Simulation summary

Compound  Case  Theory  Remark  Result
protonation of adsorbed acac by H2O2* to form Hacac* and OOH* on Ir(111)  Hacac: acetylacetone (enol), acac: acetylacetonate  harmonic transition-state theory on optB88-vdW//rev-vdW-DF2  the same calculation in rev-vdW-DF2 missed its lab check on barriers; a lower minimum lies just before the saddle  log10 k_fwd (s⁻¹ per site, unit coverages) at 200 °C 12.4; log10 k_fwd (s⁻¹ per site, unit coverages) at 300 °C 12.6; log10 k_fwd (s⁻¹ per site, unit coverages) at 400 °C 12.7
reaction Ru(Me-amd)2* → Ru(Me-amd)* + Me-amd* on Ru(0001)  Me-amd: N,N'-dimethylacetamidinate  harmonic transition-state theory on RPBE//rev-vdW-DF2  -  log10 of the rate constant of the forward reaction in s⁻¹ at 200 °C 13.0; log10 of the rate constant of the forward reaction in s⁻¹ at 300 °C 13.1; log10 of the rate constant of the forward reaction in s⁻¹ at 400 °C 13.1; log10 of the reverse rate coefficient in s⁻¹ per surface site at 300 °C, for unit coverages of the reacting species 6.6
*CH3NHCH2 → *CH3NHCH + *H over Mo(110)  -  harmonic transition-state theory on RPBE//rev-vdW-DF2  -  log10 of the rate constant of the forward reaction in s⁻¹ at 200 °C 8.2; log10 of the rate constant of the forward reaction in s⁻¹ at 300 °C 9.1; log10 of the rate constant of the forward reaction in s⁻¹ at 400 °C 9.7; log10 of the reverse rate coefficient in s⁻¹ per surface site at 300 °C, for unit coverages of the reacting species 5.2
reaction AlBr* → Al* + Br* on Al-terminated γ-TiAl(110)  -  harmonic transition-state theory on rev-vdW-DF2  this method missed its lab check on barriers  log10 of the rate constant of the forward reaction in s⁻¹ at 200 °C 3.2; log10 of the rate constant of the forward reaction in s⁻¹ at 300 °C 4.8; log10 of the rate constant of the forward reaction in s⁻¹ at 400 °C 5.9; log10 of the reverse rate coefficient in s⁻¹ per surface site at 300 °C, for unit coverages of the reacting species 11.4; log10 of the probability of reaction per surface impingement from the gas at 300 °C 0.0
CH3C* dissociation into CH2C* and H* on the Si-terminated C49-TiSi2(021) surface (a < c < b)  -  harmonic transition-state theory on RPBE//rev-vdW-DF2  -  log10 of the rate constant of the forward reaction in s⁻¹ at 200 °C -0.2; log10 of the rate constant of the forward reaction in s⁻¹ at 300 °C 1.9; log10 of the rate constant of the forward reaction in s⁻¹ at 400 °C 3.4; log10 of the reverse rate coefficient in s⁻¹ per surface site at 300 °C, for unit coverages of the reacting species 5.8
HCOOH* → HCOO* + H* on Rh(111) precovered with 6.0 CO/nm²  supercell area of 1.01 nm²  harmonic transition-state theory on r2SCAN+rVV10//rev-vdW-DF2  the same calculation in rev-vdW-DF2 missed its lab check on clean surfaces' barriers; the slab's lower magnetic state isn't used  log10 of the rate constant of the forward reaction in s⁻¹ at 200 °C 8.0; log10 of the rate constant of the forward reaction in s⁻¹ at 300 °C 8.7; log10 of the rate constant of the forward reaction in s⁻¹ at 400 °C 9.2; log10 of the reverse rate coefficient in s⁻¹ per surface site at 300 °C, for unit coverages of the reacting species 4.2
HN(CH3)2(ads) → N(CH3)2(ads) + H(ads) on TiN(100) with mixed N/Ti termination  -  harmonic transition-state theory on RPBE//rev-vdW-DF2  -  log10 of the rate constant of the forward reaction in s⁻¹ at 200 °C 2.4; log10 of the rate constant of the forward reaction in s⁻¹ at 300 °C 4.2; log10 of the rate constant of the forward reaction in s⁻¹ at 400 °C 5.5; log10 of the reverse rate coefficient in s⁻¹ per surface site at 300 °C, for unit coverages of the reacting species 6.8; log10 of the probability of reaction per surface impingement from the gas at 300 °C -11.7
*CH3O → *CH3 + *O over Ni(111)  -  harmonic transition-state theory on optB88-vdW//rev-vdW-DF2  the same calculation in rev-vdW-DF2 missed its lab check on barriers  log10 of the rate constant of the forward reaction in s⁻¹ at 200 °C -0.2; log10 of the rate constant of the forward reaction in s⁻¹ at 300 °C 2.1; log10 of the rate constant of the forward reaction in s⁻¹ at 400 °C 3.8; log10 of the reverse rate coefficient in s⁻¹ per surface site at 300 °C, for unit coverages of the reacting species -0.4